{"formula": "LuHOSe", "sg": "P21/m", "case": "(100) surface, 15.2 Å film", "xc": "HSE06", "theoretical smallest direct gap [eV]": 3.650}
{"formula": "InAl4N2P3", "sg": "R3m", "case": "(11-20) surface, 7.3 Å film", "xc": "HSE06", "ionization potential [eV]": 5.82}
{"formula": "ZrSOI2", "sg": "P-1", "xc": "rev-vdW-DF2", "V/N [Å³ per atom]": 28.0}
{"formula": "BaPtGe3", "sg": "I4mm", "case": "Pt-site Pd (Pd_Pt), on 1 of 5 sublattice sites", "xc": "HSE06", "density of states within about 0.4 eV of the Fermi energy [states/eV per atom]": 0.288}
{"formula": "Sr2GeO4", "sg": "P2_1/c", "xc": "AM05", "remark": "doubtful: it includes the strain energy of another functional's geometry", "ΔH_f [eV per atom]": -2.63}
{"formula": "MnRh2Al3", "sg": "P4/mmm", "xc": "r2SCAN", "remark": "doubtful", "G_H [GPa]": 98.46, "Hill Young's modulus E_H [GPa]": 243.3, "C11 [GPa]": 299.0, "C12 [GPa]": 69.52, "C13 [GPa]": 115.2, "C33 [GPa]": 193.2}
{"formula": "Zr2NiZn3", "sg": "P6_3/mmc", "case": "Zr-site Ta (Ta_Zr), on 1 of 12 sublattice sites", "xc": "r2SCAN", "density of states within about 0.4 eV of the Fermi energy [states/eV per atom]": 0.812}
{"formula": "Ba2SrGa", "sg": "P4/mmm", "case": "(110) slab, t_film = 14.5 Å", "xc": "r2SCAN", "work function [eV]": 2.54}
{"formula": "MnRuIrGe", "sg": "F-43m", "case": "(110) surface, 4.2 Å film", "xc": "PBEsol+SOC", "density of states within about 0.2 eV of the Fermi energy [states/eV per atom]": 1.141, "largest local magnetic moment (spin contribution) [μ_B]": 3.592, "maximum absolute local orbital moment [μ_B]": 0.102}
{"formula": "TiO2-II", "sg": "Pbcn", "case": "(110) slab, t_film = 10.5 Å", "xc": "HSE06", "CBM depth below vacuum [eV]": 4.05, "observed": "TiO2 (phase not stated): electron affinity = 4.8 eV (single crystal, (110) face, derived from measured work function minus bulk Fermi level depth, UPS and conductivity)"}
{"formula": "Ag3Te2", "sg": "P-42_1m", "case": "(001) slab, t_film = 20.5 Å", "xc": "HSE06", "density of states within about 0.2 eV of the Fermi energy [states/eV per atom]": 0.574}
{"formula": "Co3Ni", "sg": "R-3m", "case": "(11-20) slab, t_film = 6.1 Å", "xc": "r2SCAN", "average nearest-neighbor distance ⟨d_NN⟩ [Å]": 2.357, "slab thickness between the outermost nuclei [Å]": 4.717, "shortest interatomic distance [Å]": 2.326}